[r2SCAN+D3(BJ)-ATM] (010) NbCuSn surface [Pnma], d_slab = 5.8 Å: surface energy = 1.9 J/m²